Relaxed structures from a DFT study of Si on C's site near the interface of nitrided SiO2 on the polar faces of 4H-SiC

They can include metastable forms and reference structures, such as a clean host or a free molecule. Learned potentials proposed many of the starting structures, and made any amorphous part.

A periodic cell (C82H3N13O62Si123, charge -2), relaxed in r2SCAN:
283
Lattice="11.0972 0 0 -0.4268 11.089 0 -0.4669 -0.38 26.8402" pbc="T T T"
Si 5.956 4.888 0.519
C 8.042 0.754 0.57
C 3.301 7.292 0.55
C 2.087 2.09 0.715
C 6.442 6.657 0.664
C 0.235 7.982 0.707
N 5.476 9.685 0.734
C 10.183 2.967 0.821
N 5.065 1.447 0.928
N 7.184 3.642 0.928
N 4.242 4.335 0.893
C 1.271 5.093 0.893
Si 5.12 7.876 0.852
N 8.428 8.853 0.896
N 2.508 10.289 0.944
N 10.597 11.008 0.923
N 9.307 5.848 1.007
Si 7.157 10.061 1.243
Si 9.782 1.175 1.332
Si 8.033 7.103 1.345
Si 2.057 8.576 1.31
Si 10.078 9.326 1.328
Si 4.205 10.812 1.35
Si 1.631 0.359 1.382
Si 6.734 1.98 1.369
Si 3.832 2.67 1.36
Si 0.817 3.367 1.438
Si 8.814 4.18 1.447
Si 3.036 5.544 1.423
Si -0.116 6.275 1.488
Si 4.987 7.788 3.059
C 9.734 1.181 3.238
C 1.955 8.549 3.23
C 10.141 9.287 3.241
C 7.2 10.111 3.191
C 1.616 0.419 3.272
C 6.762 1.878 3.256
C 3.747 2.657 3.263
C 0.773 3.353 3.309
C 8.874 4.12 3.316
C 2.89 5.549 3.306
C -0.056 6.314 3.341
C 8.097 7.073 3.275
C 4.165 10.841 3.255
C 5.929 4.782 3.423
Si 6.317 0.176 3.883
Si 3.323 0.954 3.887
Si 0.334 1.642 3.896
Si 8.443 2.396 3.899
Si 5.492 3.13 3.897
Si 2.469 3.852 3.917
Si 10.581 4.592 3.928
Si 7.557 5.354 3.91
Si 1.647 6.814 3.914
Si 9.751 7.557 3.909
Si 6.92 8.371 3.9
Si 3.598 9.184 3.945
Si 0.721 9.779 3.878
Si 8.878 10.549 3.854
Si 4.618 5.858 3.98
C 6.305 0.159 5.803
C 3.315 0.914 5.801
C 0.328 1.639 5.799
C 8.44 2.384 5.806
C 5.458 3.09 5.827
C 2.474 3.862 5.82
C 10.585 4.599 5.821
C 7.609 5.364 5.835
C 1.626 6.826 5.822
C 9.731 7.569 5.815
C 6.755 8.316 5.816
C 3.706 9.071 5.845
C 0.748 9.773 5.792
C 8.864 10.518 5.776
C 4.59 6.068 5.871
Si 1.61 0.404 6.402
Si 9.715 1.145 6.404
Si 6.731 1.883 6.429
Si 3.76 2.631 6.425
Si 0.766 3.366 6.418
Si 8.863 4.122 6.415
Si 5.892 4.836 6.413
Si 2.9 5.588 6.444
Si -0.092 6.335 6.417
Si 8.023 7.072 6.437
Si 5.017 7.811 6.392
Si 2.021 8.55 6.449
Si 10.143 9.289 6.417
Si 7.16 10.03 6.425
Si 4.163 10.778 6.437
C 1.608 0.394 8.298
C 9.714 1.133 8.297
C 6.735 1.887 8.336
C 3.752 2.632 8.319
C 0.757 3.363 8.315
C 8.855 4.113 8.305
C 5.878 4.843 8.333
C 2.891 5.586 8.332
C -0.109 6.334 8.31
C 8.01 7.072 8.343
C 5.016 7.809 8.319
C 10.141 9.289 8.327
C 7.152 10.026 8.33
C 4.164 10.765 8.343
C 2.02 8.538 8.354
Si -0.094 -0.079 8.943
Si 2.056 2.108 8.902
Si 10.115 2.864 8.883
Si 7.156 3.62 8.948
Si 1.182 5.12 8.911
Si 9.29 5.829 8.945
Si 6.293 6.572 8.946
Si 8.011 0.657 8.951
Si 5.022 1.4 8.956
Si 4.17 4.355 8.956
Si 3.312 7.307 8.963
Si 0.309 8.047 8.966
Si 8.434 8.799 8.953
Si 5.443 9.521 8.953
Si 2.451 10.264 8.965
C 10.103 2.858 10.743
C 2.059 2.093 10.773
C 1.177 5.129 10.78
C -0.093 -0.074 10.861
C 8.009 0.657 10.858
C 5.011 1.393 10.86
C 7.158 3.621 10.855
C 4.163 4.353 10.876
C 9.288 5.823 10.86
C 6.29 6.57 10.858
C 3.296 7.297 10.883
C 0.293 8.041 10.886
C 8.433 8.803 10.857
C 5.432 9.508 10.866
C 2.439 10.254 10.886
Si 0.747 3.357 11.174
Si 8.004 7.07 11.449
Si 1.604 0.418 11.513
Si 9.726 1.167 11.457
Si 6.72 1.897 11.457
Si 3.721 2.626 11.473
Si 8.881 4.087 11.458
Si 5.88 4.846 11.488
Si 2.861 5.565 11.499
Si -0.109 6.299 11.505
Si 5.002 7.775 11.505
Si 2 8.52 11.5
Si 10.133 9.304 11.492
Si 7.138 10.021 11.467
Si 4.157 10.748 11.471
C 0.744 3.349 12.902
C 6.699 1.902 13.331
C 8.007 7.077 13.322
C 9.739 1.192 13.366
C 3.7 2.632 13.388
C 8.911 4.071 13.393
C 5.912 4.85 13.411
C 2.834 5.525 13.444
C 4.979 7.742 13.439
C 1.978 8.507 13.394
C 10.123 9.332 13.412
C 7.126 10.026 13.361
C 4.149 10.728 13.367
C 1.6 0.435 13.513
C -0.121 6.274 13.468
Si 0.371 1.86 13.924
Si 2.226 3.758 13.909
Si -0.363 4.405 13.927
Si 7.664 5.352 13.941
Si 3.694 9.002 13.949
Si 6.27 0.174 13.95
Si 3.342 0.904 14.006
Si 8.418 2.377 13.955
Si 5.435 3.144 13.998
Si 9.682 7.604 13.977
Si 6.709 8.283 13.989
Si 8.817 10.573 13.968
Si 4.559 5.98 14.069
Si 1.574 6.752 14.09
Si 0.727 9.764 14.09
C 0.752 3.325 15.224
H 6.72 8.28 15.472
O 3.637 0.974 15.632
O 8.392 2.201 15.601
O 7.915 5.486 15.565
O 3.49 8.955 15.578
O 8.566 10.752 15.611
N 6.311 0.408 15.696
O 4.541 5.68 15.713
N 9.489 7.807 15.694
N 5.388 3.105 15.764
N 0.739 9.444 15.847
N 1.625 6.808 15.873
Si 7.924 0.76 16.218
Si 5.062 1.458 16.279
H 0.741 3.299 16.314
Si 2.135 8.445 16.311
Si 8.949 6.357 16.453
Si 4.999 4.489 16.741
O 10.319 5.47 16.702
Si -0.627 8.799 16.72
Si 0.587 6.265 17.167
O 6.087 5.18 17.739
O 0.018 7.692 17.733
O 7.892 0.859 17.8
O 3.898 3.898 17.823
O 8.173 6.8 17.774
O 2.6 8.402 17.84
O 4.882 1.467 17.885
O 9.761 9.699 17.863
Si 6.824 6.368 18.547
O 1.117 5.649 18.59
Si 3.969 2.536 18.715
O 5.892 7.685 18.723
O 0.218 0.675 18.88
O 2.474 1.968 18.937
Si 7.575 0.37 19.302
O 5.972 10.336 19.343
O 2.013 10.408 19.34
Si 9.973 10.472 19.265
Si 2.424 8.843 19.37
Si 1.683 0.734 19.578
Si 5.484 8.84 19.792
O 8.519 10.804 19.81
O 7.361 5.834 19.963
O 10.047 6.185 20.044
Si 0.592 6.378 19.988
O 3.89 8.783 20.045
O 4.66 2.678 20.146
O 1.363 7.832 20.074
O 7.359 1.712 20.164
O -0.405 9.82 20.601
Si 8.733 5.517 20.766
O 8.771 3.887 20.909
O 1.428 0.851 21.183
O 6.195 8.456 21.182
O 1.053 5.649 21.343
Si 7.791 2.683 21.403
Si 5.002 2.41 21.699
Si 0.205 10.681 21.869
O 6.37 3.265 21.969
O 5.431 0.903 22.147
O 8.586 6.154 22.225
O 7.609 10.393 22.196
O 8.577 1.82 22.524
O 3.621 2.673 22.481
Si 6.631 9.168 22.558
O 10.517 0.094 22.782
O 1.256 9.902 22.822
Si 8.954 0.327 23.043
Si 1.153 5.701 22.954
O 1.496 4.164 23.322
O 2.286 6.776 23.373
O 5.353 9.725 23.363
Si 7.713 6.556 23.518
O 7.394 8.125 23.473
Si 5.309 0.16 23.595
O 6.378 5.672 23.56
Si 2.908 3.478 23.689
O -0.17 6.157 23.75
O 3.919 4.702 23.84
O 3.755 0.135 23.947
Si 2.064 10.267 24.201
O 8.631 -0.003 24.601
Si 5.138 5.455 24.568
Si 2.945 7.327 24.739
O 6.181 0.868 24.774
O 4.535 6.978 24.805
O 2.626 8.905 24.842
O 2.577 2.517 24.947
O 8.563 6.388 24.855
Si 10.096 6.031 25.148
O 1.55 0.059 25.172
O -0.059 2.066 25.223
O 8.318 2.368 25.338
O 10.075 4.433 25.46
Si 7.631 0.884 25.555
Si 1.437 1.609 25.69
O 5.497 4.391 25.704
Si 9.776 2.891 25.849
O 2.312 6.586 26.037
O -0.377 7.188 26.13
H 0.841 4.713 26.644

A periodic cell (C82H3N13O62Si123, charge -2), relaxed in r2SCAN:
283
Lattice="11.0972 0 0 -0.4268 11.089 0 -0.4669 -0.38 26.8402" pbc="T T T"
C 8.005 0.741 0.561
C 6.358 6.514 0.593
C 2.031 2.078 0.716
C 3.289 7.337 0.709
C 0.191 7.973 0.662
N 5.418 9.675 0.734
C 10.139 2.97 0.799
N 5.015 1.438 0.929
C 1.219 5.093 0.865
Si 5.003 7.881 0.863
N 8.371 8.823 0.886
N 2.466 10.287 0.944
N 10.552 10.998 0.915
N 7.107 3.634 0.985
N 4.196 4.329 0.964
N 9.249 5.839 1.005
Si 2.047 8.531 1.25
Si 7.101 10.044 1.242
Si 9.746 1.17 1.315
Si 2.958 5.639 1.349
Si 10.052 9.31 1.3
Si 4.145 10.804 1.33
Si 1.594 0.343 1.371
Si 6.69 1.937 1.357
Si 3.76 2.645 1.353
Si 0.778 3.372 1.417
Si 8.785 4.163 1.429
Si 5.836 4.814 1.413
Si -0.149 6.277 1.444
Si 8.037 7.102 1.365
Si 5.05 7.79 3.071
C 9.706 1.178 3.226
C 1.916 8.552 3.221
C 10.107 9.277 3.224
C 7.175 10.101 3.194
C 4.135 10.827 3.246
C 1.579 0.411 3.267
C 6.728 1.859 3.255
C 3.711 2.638 3.265
C 0.741 3.35 3.295
C 8.844 4.111 3.309
C 5.889 4.78 3.306
C 2.85 5.545 3.286
C -0.088 6.308 3.313
C 8.057 7.06 3.273
Si 8.856 10.545 3.845
Si 6.284 0.154 3.883
Si 3.286 0.931 3.884
Si 0.308 1.638 3.886
Si 8.419 2.38 3.892
Si 5.446 3.077 3.894
Si 2.435 3.854 3.902
Si 10.561 4.589 3.915
Si 7.569 5.35 3.922
Si 1.616 6.818 3.893
Si 9.736 7.549 3.894
Si 3.566 9.16 3.9
Si 0.695 9.77 3.87
Si 4.542 5.885 3.973
Si 6.919 8.38 3.956
C 6.286 0.151 5.802
C 3.296 0.901 5.796
C 0.308 1.634 5.791
C 8.42 2.374 5.798
C 5.443 3.104 5.801
C 2.45 3.853 5.809
C 10.559 4.593 5.81
C 7.566 5.35 5.819
C 1.604 6.815 5.81
C 9.71 7.556 5.802
C 3.699 9.047 5.813
C 0.727 9.764 5.788
C 8.848 10.512 5.769
C 4.584 6.046 5.852
C 6.759 8.316 5.85
Si 1.588 0.394 6.399
Si 9.701 1.137 6.4
Si 6.716 1.875 6.421
Si 3.733 2.623 6.413
Si 0.743 3.358 6.412
Si 8.844 4.108 6.409
Si 5.867 4.829 6.442
Si 2.875 5.576 6.434
Si -0.109 6.326 6.411
Si 8.011 7.067 6.447
Si 5.01 7.804 6.388
Si 2.005 8.538 6.434
Si 10.125 9.281 6.413
Si 7.152 10.031 6.439
Si 4.145 10.759 6.428
C 1.592 0.386 8.292
C 9.698 1.125 8.291
C 6.716 1.881 8.324
C 3.741 2.623 8.305
C 0.743 3.356 8.306
C 8.838 4.106 8.295
C 5.862 4.833 8.336
C 2.88 5.579 8.32
C -0.123 6.326 8.302
C 7.999 7.056 8.343
C 5.002 7.796 8.31
C 2.008 8.53 8.341
C 10.125 9.278 8.321
C 7.139 10.022 8.335
C 4.148 10.751 8.332
Si -0.109 -0.087 8.941
Si 2.042 2.099 8.896
Si 10.103 2.856 8.879
Si 1.169 5.113 8.906
Si 9.281 5.818 8.949
Si 7.996 0.652 8.953
Si 5.006 1.387 8.951
Si 7.143 3.609 8.951
Si 4.152 4.345 8.959
Si 6.28 6.565 8.951
Si 3.297 7.299 8.961
Si 0.297 8.039 8.962
Si 8.422 8.79 8.955
Si 5.427 9.512 8.953
Si 2.436 10.254 8.962
C 10.093 2.851 10.735
C 2.051 2.085 10.765
C 1.169 5.121 10.773
C -0.103 -0.082 10.855
C 7.996 0.651 10.854
C 5 1.383 10.853
C 7.147 3.612 10.852
C 4.153 4.343 10.875
C 9.28 5.813 10.857
C 6.281 6.56 10.856
C 3.287 7.286 10.877
C 0.285 8.031 10.878
C 8.423 8.793 10.853
C 5.42 9.497 10.862
C 2.429 10.245 10.881
Si 0.738 3.349 11.171
Si 1.595 0.409 11.513
Si 9.716 1.159 11.454
Si 6.707 1.888 11.46
Si 3.711 2.615 11.476
Si 8.873 4.077 11.459
Si 5.871 4.837 11.495
Si 2.85 5.556 11.503
Si -0.115 6.29 11.508
Si 7.996 7.061 11.452
Si 4.992 7.764 11.509
Si 1.991 8.509 11.501
Si 10.126 9.295 11.491
Si 7.126 10.013 11.467
Si 4.146 10.739 11.474
C 0.738 3.34 12.898
C 6.69 1.893 13.33
C 8.003 7.069 13.318
C 9.731 1.183 13.357
C 3.692 2.621 13.389
C 8.905 4.06 13.384
C 5.908 4.841 13.415
C 2.827 5.515 13.444
C 4.972 7.73 13.437
C 1.973 8.495 13.388
C 10.12 9.324 13.403
C 7.117 10.018 13.356
C 4.142 10.72 13.367
C 1.596 0.427 13.508
C -0.124 6.264 13.464
Si 0.364 1.85 13.921
Si 2.218 3.748 13.909
Si -0.37 4.396 13.926
Si 7.665 5.343 13.946
Si 6.261 0.166 13.958
Si 3.337 0.895 14.017
Si 8.41 2.367 13.952
Si 5.426 3.134 14.009
Si 9.681 7.596 13.976
Si 6.703 8.273 13.989
Si 3.687 8.991 13.95
Si 8.811 10.563 13.962
Si 4.55 5.967 14.079
Si 1.569 6.743 14.109
Si 0.727 9.753 14.09
C 0.742 3.312 15.22
H 6.717 8.271 15.47
O 3.638 0.965 15.642
O 8.388 2.192 15.593
O 7.951 5.474 15.559
O 3.491 8.945 15.574
O 8.559 10.744 15.598
N 6.306 0.404 15.701
O 4.526 5.658 15.716
N 9.502 7.801 15.684
N 5.375 3.095 15.77
N 0.75 9.439 15.835
N 1.631 6.8 15.885
Si 7.923 0.75 16.218
Si 5.059 1.452 16.304
H 0.729 3.289 16.309
Si 2.141 8.437 16.326
Si 8.977 6.352 16.457
O 10.343 5.469 16.719
Si -0.613 8.793 16.713
Si 5.005 4.479 16.758
Si 0.607 6.262 17.217
O 6.126 5.177 17.699
O 0.034 7.703 17.73
O 7.908 0.848 17.795
O 8.186 6.822 17.755
O 2.612 8.413 17.846
O 9.776 9.713 17.834
O 4.909 1.476 17.914
O 3.943 3.895 17.878
Si 6.856 6.35 18.538
O 1.146 5.648 18.624
O 5.912 7.652 18.731
Si 4.006 2.535 18.783
O 0.254 0.664 18.869
O 2.511 1.958 18.961
Si 10.007 10.461 19.25
Si 7.603 0.338 19.296
O 5.998 10.31 19.32
Si 2.439 8.825 19.395
O 2.041 10.398 19.364
Si 1.71 0.724 19.593
Si 5.505 8.819 19.789
O 8.548 10.774 19.793
O 7.416 5.765 19.915
O 3.918 8.772 20.039
O 10.092 6.187 20.054
Si 0.658 6.328 20.09
O 1.382 7.818 20.079
O 7.401 1.674 20.166
O 4.659 2.663 20.238
O -0.38 9.809 20.584
Si 8.794 5.474 20.732
O 8.883 3.84 20.82
O 1.43 0.846 21.192
O 6.231 8.456 21.175
Si 7.912 2.661 21.362
O 1.088 5.612 21.425
Si 5.128 2.432 21.775
Si 0.225 10.656 21.862
O 6.521 3.251 21.963
O 5.432 0.878 22.178
O 8.515 6.046 22.193
O 7.605 10.435 22.179
O 8.696 1.823 22.504
Si 6.672 9.175 22.542
O 10.539 0.022 22.803
O 3.959 2.85 22.758
O 1.274 9.888 22.808
O 2.495 7.065 22.927
Si 8.989 0.32 23.035
Si 1.379 5.813 23.108
O 1.887 4.248 23.235
O 7.505 8.151 23.419
O 5.406 9.698 23.386
Si 7.724 6.558 23.482
Si 5.294 0.112 23.613
O 6.286 5.816 23.568
O -0.187 6.155 23.578
Si 3.134 3.567 23.945
O 3.758 -0.002 24.022
Si 2.001 10.199 24.237
Si 2.757 7.28 24.544
O 8.632 0.019 24.597
O 4.255 4.489 24.662
O 6.152 0.856 24.792
Si 5.229 5.756 24.79
O 8.611 6.373 24.791
O 1.837 6.034 24.936
O 4.359 7.122 24.894
O 2.575 2.487 25.019
Si 10.178 6.049 25.018
O 2.344 8.806 24.951
O 1.497 0.055 25.165
O -0.097 2.063 25.215
O 8.273 2.391 25.346
O 10.089 4.454 25.432
Si 7.611 0.889 25.532
Si 1.398 1.597 25.676
Si 9.752 2.924 25.813
O 6.187 5.673 26.097
O -0.403 7.201 26.091
H 0.81 4.744 26.615

A periodic cell (C82H3N13O62Si123, charge -1, net moment 1 μB), relaxed in r2SCAN:
283
Lattice="11.0972 0 0 -0.4268 11.089 0 -0.4669 -0.38 26.8402" pbc="T T T"
C 3.262 7.299 0.549
C 8.032 0.743 0.561
C 2.063 2.081 0.707
C 0.216 7.982 0.698
N 5.454 9.703 0.728
C 10.17 2.967 0.808
Si 5.926 4.872 0.807
Si 5.045 7.948 0.82
N 5.05 1.447 0.923
N 4.198 4.324 0.891
C 1.244 5.09 0.877
C 6.376 6.709 0.912
N 8.422 8.848 0.895
N 2.491 10.29 0.941
N 10.586 11.007 0.917
N 7.189 3.608 0.966
N 9.28 5.854 1.008
Si 7.15 10.066 1.245
Si 9.77 1.174 1.324
Si 2.026 8.585 1.308
Si 10.078 9.333 1.325
Si 4.179 10.83 1.346
Si 1.615 0.36 1.381
Si 6.73 1.954 1.371
Si 3.801 2.653 1.351
Si 0.8 3.361 1.429
Si 8.814 4.163 1.448
Si 2.995 5.539 1.411
Si 8.083 7.137 1.412
Si -0.128 6.276 1.48
Si 5.015 7.774 3.045
C 9.729 1.179 3.228
C 1.953 8.545 3.222
C 10.14 9.284 3.235
C 7.197 10.107 3.186
C 4.16 10.835 3.245
C 1.61 0.416 3.267
C 6.756 1.864 3.254
C 3.74 2.649 3.252
C 0.766 3.35 3.299
C 8.875 4.117 3.312
C 5.926 4.781 3.28
C 2.88 5.545 3.289
C -0.06 6.31 3.331
C 8.107 7.074 3.299
Si 6.311 0.169 3.886
Si 3.316 0.948 3.886
Si 0.329 1.639 3.893
Si 8.441 2.388 3.895
Si 5.488 3.122 3.869
Si 2.46 3.845 3.909
Si 10.58 4.588 3.928
Si 7.56 5.345 3.9
Si 1.642 6.81 3.909
Si 9.767 7.557 3.923
Si 6.929 8.377 3.913
Si 3.596 9.178 3.923
Si 0.72 9.78 3.879
Si 8.878 10.549 3.853
Si 4.608 5.843 3.95
C 6.303 0.157 5.796
C 3.316 0.91 5.792
C 0.326 1.636 5.791
C 8.44 2.379 5.796
C 5.461 3.105 5.794
C 2.47 3.858 5.805
C 10.581 4.597 5.815
C 7.592 5.354 5.813
C 4.6 6.055 5.838
C 1.626 6.82 5.811
C 9.733 7.565 5.814
C 6.755 8.316 5.811
C 3.711 9.059 5.82
C 0.75 9.768 5.785
C 8.864 10.514 5.769
Si 1.609 0.402 6.401
Si 9.716 1.142 6.402
Si 6.731 1.884 6.418
Si 3.76 2.631 6.412
Si 0.763 3.362 6.415
Si 8.859 4.116 6.408
Si 5.889 4.833 6.426
Si 2.901 5.581 6.433
Si -0.09 6.329 6.419
Si 8.021 7.067 6.432
Si 5.02 7.804 6.386
Si 2.023 8.544 6.442
Si 10.144 9.288 6.419
Si 7.161 10.031 6.427
Si 4.164 10.771 6.431
C 1.608 0.391 8.29
C 9.714 1.13 8.288
C 6.732 1.886 8.32
C 3.756 2.629 8.301
C 0.759 3.361 8.304
C 8.854 4.112 8.292
C 5.877 4.84 8.327
C 2.895 5.583 8.316
C -0.107 6.331 8.303
C 8.01 7.067 8.331
C 5.016 7.802 8.304
C 2.022 8.535 8.341
C 10.142 9.286 8.32
C 7.152 10.023 8.323
C 4.163 10.759 8.33
Si -0.094 -0.08 8.941
Si 8.01 0.655 8.945
Si 5.022 1.395 8.948
Si 2.058 2.105 8.895
Si 10.116 2.862 8.877
Si 7.157 3.615 8.944
Si 1.185 5.117 8.905
Si 9.292 5.825 8.943
Si 6.294 6.569 8.943
Si 8.435 8.795 8.949
Si 5.442 9.517 8.947
Si 4.169 4.351 8.953
Si 3.312 7.303 8.958
Si 0.311 8.044 8.963
Si 2.451 10.261 8.961
C 10.104 2.857 10.733
C 8.008 0.655 10.847
C 5.012 1.389 10.848
C 2.061 2.09 10.762
C 7.159 3.618 10.846
C 1.18 5.127 10.77
C 6.292 6.567 10.848
C 8.434 8.799 10.847
C -0.092 -0.075 10.853
C 4.164 4.35 10.867
C 9.289 5.82 10.851
C 3.298 7.293 10.873
C 0.295 8.038 10.876
C 5.432 9.504 10.855
C 2.44 10.251 10.877
Si 0.749 3.355 11.167
Si 8.006 7.068 11.445
Si 1.605 0.415 11.509
Si 9.727 1.165 11.451
Si 6.719 1.894 11.452
Si 3.722 2.622 11.468
Si 8.883 4.084 11.454
Si 5.882 4.843 11.484
Si 2.862 5.562 11.495
Si -0.106 6.297 11.501
Si 5.003 7.772 11.501
Si 2.001 8.517 11.496
Si 10.135 9.302 11.488
Si 7.138 10.019 11.462
Si 4.158 10.745 11.466
C 0.746 3.347 12.894
C 6.7 1.9 13.323
C 8.009 7.075 13.314
C 9.74 1.19 13.356
C 3.701 2.629 13.38
C 8.913 4.069 13.383
C 5.914 4.848 13.403
C 2.836 5.522 13.437
C 4.98 7.74 13.43
C 1.98 8.504 13.386
C 10.125 9.33 13.403
C 7.126 10.025 13.352
C 4.15 10.726 13.359
C 1.602 0.433 13.504
C -0.119 6.272 13.46
Si 6.27 0.173 13.947
Si 0.372 1.857 13.917
Si 8.418 2.375 13.948
Si 2.228 3.755 13.903
Si -0.362 4.402 13.921
Si 7.666 5.35 13.936
Si 3.695 8.999 13.943
Si 3.344 0.902 14.002
Si 5.436 3.141 13.994
Si 9.684 7.602 13.973
Si 6.71 8.281 13.983
Si 8.818 10.571 13.961
Si 4.561 5.978 14.064
Si 1.576 6.749 14.088
Si 0.729 9.761 14.084
C 0.753 3.321 15.216
H 6.721 8.278 15.465
O 3.639 0.973 15.627
O 8.394 2.2 15.592
O 7.922 5.484 15.558
O 3.493 8.953 15.57
O 8.567 10.75 15.601
N 6.312 0.409 15.692
O 4.546 5.68 15.706
N 9.492 7.805 15.687
N 5.387 3.104 15.758
N 0.742 9.443 15.838
N 1.628 6.806 15.869
Si 7.927 0.759 16.211
Si 5.063 1.459 16.279
H 0.741 3.296 16.305
Si 2.138 8.444 16.306
Si 8.957 6.353 16.448
Si 5.003 4.49 16.736
O 10.327 5.467 16.696
Si -0.623 8.799 16.713
Si 0.591 6.266 17.167
O 6.097 5.175 17.73
O 0.019 7.693 17.73
O 7.898 0.857 17.793
O 3.901 3.904 17.819
O 8.185 6.794 17.772
O 2.6 8.405 17.834
O 4.886 1.475 17.887
O 9.769 9.708 17.852
Si 6.834 6.361 18.539
O 1.116 5.652 18.595
Si 3.976 2.547 18.719
O 5.902 7.677 18.715
O 0.226 0.68 18.886
O 2.486 1.975 18.954
Si 7.583 0.365 19.293
O 5.979 10.332 19.336
O 2.021 10.411 19.341
Si 9.98 10.474 19.257
Si 2.43 8.847 19.364
Si 1.692 0.737 19.583
Si 5.49 8.834 19.777
O 8.526 10.803 19.807
O 7.373 5.822 19.956
Si 0.604 6.383 19.995
O 3.897 8.78 20.035
O 10.06 6.197 20.078
O 1.371 7.838 20.076
O 7.365 1.705 20.16
O 4.665 2.707 20.153
O -0.402 9.815 20.593
Si 8.741 5.505 20.762
O 8.811 3.874 20.886
O 1.438 0.842 21.192
O 6.194 8.449 21.172
Si 7.825 2.678 21.384
O 1.086 5.659 21.352
Si 5.035 2.461 21.7
Si 0.208 10.669 21.862
O 6.419 3.287 21.958
O 5.418 0.942 22.151
O 8.549 6.106 22.237
O 7.612 10.381 22.197
O 8.597 1.811 22.515
O 3.702 2.812 22.527
Si 6.619 9.166 22.545
O 10.524 0.072 22.789
O 1.254 9.879 22.817
Si 8.961 0.316 23.033
Si 1.189 5.716 22.958
O 5.34 9.741 23.341
O 1.54 4.192 23.357
O 2.357 6.761 23.382
Si 7.683 6.54 23.517
O 7.352 8.107 23.471
Si 5.291 0.173 23.58
O 6.337 5.666 23.625
Si 2.93 3.491 23.767
O -0.138 6.181 23.752
O 3.736 0.144 23.934
O 3.918 4.665 24.183
Si 2.053 10.264 24.19
O 8.624 0.002 24.596
Si 5.17 5.495 24.725
O 6.159 0.867 24.776
O 8.559 6.398 24.847
Si 2.96 7.343 24.758
O 2.632 8.916 24.849
O 2.553 2.461 24.946
O 4.557 7.027 24.933
Si 10.095 6.039 25.127
O 1.523 0.029 25.172
O -0.086 2.054 25.215
O 8.292 2.375 25.339
O 10.063 4.439 25.447
Si 7.616 0.883 25.537
Si 1.402 1.577 25.681
Si 9.756 2.895 25.832
O 5.68 4.659 25.972
O 2.285 6.612 26.044
O -0.392 7.191 26.127
H 0.814 4.708 26.629
